{"compound": "Nb4Ta3", "space_group": "I4/mmm, #139", "system": "(110) in-plane biaxial strain of -0.75%", "method": "r²SCAN", "strain perpendicular to the (110) plane [%]": 0.854}
{"compound": "InLuScZn", "space_group": "I4/mmm, #139", "system": "(110) in-plane biaxial strain of -3%", "method": "r²SCAN", "strain perpendicular to the (110) plane [%]": 4.148}
{"compound": "tetragonal silver gallium disulfide", "system": "(110) in-plane biaxial strain of -1.5%", "method": "HSE06", "strain perpendicular to the (110) plane [%]": 1.384}
{"compound": "Ba2IrO4", "space_group": "I4/mmm, #139", "system": "(110) in-plane biaxial strain of -0.5%", "method": "r²SCAN", "strain perpendicular to the (110) plane [%]": 0.377}
{"compound": "Nb2VMn3", "space_group": "P4/mmm", "system": "+1% biaxial strain in the (110) plane", "method": "r²SCAN", "strain perpendicular to the (110) plane [%]": -0.880}
{"compound": "tetragonal PbTiO3", "space_group": "P4mm", "system": "+1% biaxial strain in the (110) plane", "method": "r²SCAN", "strain perpendicular to the (110) plane [%]": -0.446}
{"compound": "stannite-type AZTS", "system": "(110) in-plane biaxial strain of -0.5%", "method": "HSE06", "strain perpendicular to the (110) plane [%]": 0.444}
{"compound": "tetragonal rutile tin(IV) oxide", "system": "(110) in-plane biaxial strain of +2.4%", "method": "r²SCAN", "strain perpendicular to the (110) plane [%]": -0.890}
{"compound": "zirconium monosulfide", "space_group": "P4/nmm, #129", "system": "(110) in-plane biaxial strain of +1.6%", "method": "r²SCAN", "strain perpendicular to the (110) plane [%]": -0.506}
{"compound": "Ir3Mn", "space_group": "P4/mmm, #123", "system": "(110) in-plane biaxial strain of +0.75%", "method": "PBEsol", "remark": "not the ground state", "strain perpendicular to the (110) plane [%]": -0.350}
{"compound": "Hf3Si2", "space_group": "P4/mbm, #127", "system": "(110) in-plane biaxial strain of -2%", "method": "r²SCAN", "strain perpendicular to the (110) plane [%]": 1.392}
{"compound": "ThSi2-type yttrium disilicide", "system": "(110) in-plane biaxial strain of -1.5%", "method": "r²SCAN", "strain perpendicular to the (110) plane [%]": 1.195}
{"compound": "Co2HfSi2", "space_group": "I4/mmm", "system": "+2% biaxial strain in the (110) plane", "method": "r²SCAN", "strain perpendicular to the (110) plane [%]": -1.026}
{"compound": "beta-Sn", "space_group": "I41/amd", "system": "+2% biaxial strain in the (110) plane", "method": "r²SCAN", "strain perpendicular to the (110) plane [%]": -1.165}
{"compound": "ordered ZnS0.5Se0.5", "space_group": "I-42d, #122", "system": "(110) in-plane biaxial strain of +1%", "method": "HSE06", "strain perpendicular to the (110) plane [%]": -0.708}
{"compound": "SrPb2Bi", "space_group": "P4/mmm", "system": "+0.8% biaxial strain in the (110) plane", "method": "PBEsol", "strain perpendicular to the (110) plane [%]": -0.512}
{"compound": "Cu2LaZn2", "space_group": "I4/mmm, #139", "system": "(110) in-plane biaxial strain of +2%", "method": "r²SCAN", "strain perpendicular to the (110) plane [%]": -3.437}
{"compound": "Ge2LaMnPd", "space_group": "I-4m2, #119", "system": "(110) in-plane biaxial strain of +1%", "method": "r²SCAN", "strain perpendicular to the (110) plane [%]": -0.840}
{"compound": "MgO3Zn2", "space_group": "I-4m2, #119", "system": "(110) in-plane biaxial strain of -0.75%", "method": "r²SCAN", "strain perpendicular to the (110) plane [%]": 1.111}
{"compound": "stannite-type copper zinc tin selenide", "system": "(110) in-plane biaxial strain of +2%", "method": "r²SCAN", "strain perpendicular to the (110) plane [%]": -1.495}
{"compound": "HfO4Sn", "space_group": "I-4m2, #119", "system": "(110) in-plane biaxial strain of +0.8%", "method": "r²SCAN", "strain perpendicular to the (110) plane [%]": -0.978}
{"compound": "litharge (plumbous oxide)", "system": "(110) in-plane biaxial strain of +3%", "method": "r²SCAN+rVV10", "strain perpendicular to the (110) plane [%]": -0.512}
{"compound": "AgCa10Cu", "space_group": "I4/mmm, #139", "system": "(110) in-plane biaxial strain of +1.2%", "method": "r²SCAN", "strain perpendicular to the (110) plane [%]": -0.592}
{"compound": "LaNiSb2", "space_group": "P4/nmm, #129", "system": "(110) in-plane biaxial strain of +1%", "method": "r²SCAN", "strain perpendicular to the (110) plane [%]": -0.797}